a free-standing (011) film of 8 cation layers cut from non-polar orthorhombic (Pbcn) ZrO2 (indexed on a 5.0 × 5.6 × 5.2 Å cell, with 3 H2O taken up on each face per 38 Å² cell) was studied in r2SCAN+rVV10 (remark: not checked against measurements), where its E_rel of the parent crystal (reference: bulk monoclinic P21/c) equals 142.5 meV per cation.
the aqueous cleavage of the Si-O bond of SiH-O at a corner of the cage Si4O6, whose other corners bear H (a cluster model of hydrogen silsesquioxane) by F⁻ (3 further explicit waters, etchant at 1 mol/L, associative path) was studied in ωB97M-V/SMD//B3LYP-D4 (remark: this method missed its lab check; rough, as its top isn't a saddle), where its effective activation Gibbs energy at 25 °C (maximum rise above the lowest preceding minimum, reactants included) equals 43.7 kJ/mol and its base-10 logarithm of the per-bond Eyring rate in s⁻¹ at 25 °C and an etchant concentration of 1 mol L⁻¹ equals 5.1.
the gas-phase reaction GeH3(NH2) → GeH2 + NH3 was studied in CCSD(T)//PBE0-D3(BJ) (remark: not checked against measurements), where its ΔH^‡(298 K), single step equals 240.4 kJ/mol.
Within scalar-relativistic r2SCAN, the isolated neutral In–Hf diatomic system (lowest state found, E(AB) − E(A) − E(B)) (remark: not checked against measurements) is found to have a pair interaction energy at an interatomic distance of 0.4 Å of 7875.1 eV, a pair interaction energy at an interatomic distance of 0.45 Å of 5424.6 eV, a pair interaction energy at an interatomic distance of 0.5 Å of 3831.7 eV, a pair interaction energy at an interatomic distance of 0.6 Å of 2066.8 eV, a pair interaction energy at an interatomic distance of 0.7 Å of 1181.3 eV and a pair interaction energy at an interatomic distance of 0.8 Å of 691.7 eV.
Within harmonic transition-state theory on optB88-vdW//rev-vdW-DF2, the reaction (Cp)* → CHCHCHCHCH* on Al/Rh-terminated RhAl(110) (remark: the same calculation in rev-vdW-DF2 missed its lab check on barriers) is found to have a log10 of the forward rate constant in s⁻¹ at 200 °C of -4.7, a log10 of the forward rate constant in s⁻¹ at 300 °C of -1.6, a log10 of the forward rate constant in s⁻¹ at 400 °C of 0.5 and a log10 of the reverse rate constant in s⁻¹ at 300 °C of 6.8.
The reaction O-H* + MoO2Cl2 → O-MoO2Cl* + HCl at a full inhibitor layer of butylphosphonic acid (bound by BuPO3H2 + OH* → PC4H10O3* + H2O; 5.4 per nm²), less one molecule per cell, on OH-terminated amorphous Al2O3 (7.2 OH nm⁻²) (1.11 nm² supercell, gas pressure 10 Pa) was studied in transition-state theory on optB88-vdW//r2SCAN+rVV10 (remark: not checked against measurements; a higher saddle may lie on the way; one patch of a glass that a learned potential made; the reference layer relaxed to a lower form; the slab has a lower form; with estimated vibrations), where its log10(r_net / s⁻¹) per site at 250 °C, competing reactions neglected equals 0.8, its log10(r_net / s⁻¹) per site at 400 °C, competing reactions neglected equals 0.3 and its log10(r_net / s⁻¹) per site at 550 °C, competing reactions neglected equals 0.1.
Within harmonic transition-state theory on optB88-vdW//rev-vdW-DF2, the reaction MoOF4* → MoOF3* + F* on Mo(110) (remark: the same calculation in rev-vdW-DF2 missed its lab check on barriers; it probably has a faster way to split) is found to have a log10 of the forward rate constant in s⁻¹ at 200 °C of 10.7, a log10 of the forward rate constant in s⁻¹ at 300 °C of 11.0, a log10 of the forward rate constant in s⁻¹ at 400 °C of 11.2, a log10 of the reverse rate constant in s⁻¹ at 300 °C, per site at unit coverages of 5.1 and a reactive sticking coefficient at 300 °C (log10) of 0.0.
Within r2SCAN+rVV10, a surface Zn atom (bonded to 4 O; 2.6 Å below the adsorbate-free surface's top heavy atom) beside the adsorbed product of the step O-H* + O-Mg(C5H5)* → (O)2Mg* + CpH (earlier: MgCp2 binds at O-H and loses Cp as CpH) on amorphous InGaZnO4 with a surface OH density of 6.9 nm⁻² (areal coverage of 0.86 per square nanometer) (remark: one small patch, and a learned potential made the glass; the surface is metastable, as it has a lower form; the product may have lower forms) is found to have a min. Zn-O bond distance of 1.93 Å and a longest Zn–O bond length of 2.06 Å.
Within r2SCAN, Si substituting for Al at the Σ5 (310)[001] symmetric tilt grain boundary in CsCl-type RuAl (substituting for Al 3.2 Å from the boundary plane, one solute atom per 0.84 nm²) (remark: not checked against measurements) is found to have a ΔE_seg from a substitutional site in bulk RuAl (negative = attractive) of 0.29 eV.
Within HSE06 (relaxed in HSE06), fluorine interstitial in a-Ga2O3 (fluoride site at q = -1, F–Ga bond lengths 1.92 and 1.92 Å, Fermi level at the CBM, referenced to ½F2) (remark: a learned potential made the glass; not checked against measurements; one site in one model) is found to have an E_f (q = -1) of -3.64 eV.
Within r2SCAN on HSE06 geometries, the C-Ga pair (C_O–Ga_Si) in low quartz (SiO2) (charge 0, spin 1/2, about C1 symmetry, nucleus: Si with 4 O at 1.61 to 1.64 Å, 2.91 Å from the atom with the most spin) (remark: the isotropic part lacks core polarization) is found to have a ²⁹Si isotropic hyperfine coupling constant of -17.0 MHz and a ²⁹Si anisotropic hyperfine parameter b (with A∥ = a + 2b) of -2.39 MHz.
Zn-Hf co-doped wurtzite GaN with 16.7% Zn and 16.7% Hf on the cation sites ((0001)-oriented film at -2% biaxial strain, single Ga32Zn8Hf8N48 special quasirandom structure) was studied in r2SCAN (remark: the same calculation in r2SCAN+rVV10 missed its lab check), where its in-plane optical dielectric constant (perpendicular to c) equals 5.83 and its high-frequency dielectric constant parallel to the c axis equals 6.09.